Task: estimate the r²SCAN+rVV10 result for a-Te-Ge (16 at.% Ge, balance Te) (remark: a learned potential made the glass).
Answer: ρ 5.526 g/cm^3, Young's modulus E 19.1 GPa, mean coordination number (MCN) 2.47, average distance between bonded atoms 2.741 angstrom and formation energy 0.0912 eV/atom

Task: estimate the r²SCAN with HSE06's shift result for amorphous indium gallium tin tungsten oxide (In<sub>0.55</sub>Ga<sub>0.21</sub>Sn<sub>0.14</sub>W<sub>0.1</sub>O<sub>1.72</sub>) (remark: a learned potential made the glass).
Answer: calculated optical gap E<sub>opt</sub> from Tauc extrapolation 2.98 eV and refractive index (633 nm) 2.072

Q: What does DFT-r2SCAN give for amorphous tantalum strontium zirconium silicon oxide (Ta<sub>0.59</sub>Sr<sub>0.18</sub>Zr<sub>0.18</sub>Si<sub>0.05</sub>O<sub>2.115</sub>) (remark: a learned potential made the glass)?
A: The low-frequency dielectric constant is 17.4.

Task: estimate the r²SCAN+rVV10 result for a-Si<sub>0.229</sub>C<sub>0.5</sub>N<sub>0.271</sub>:H (30 at.% H, ρ = 2.327 g/cm³) (remark: a learned potential made the glass).
Answer: Young's modulus E 175 GPa, mean coordination number (MCN) 3.44, average distance between bonded atoms 1.651 angstrom, formation energy -0.236 eV/atom and P 2.6 GPa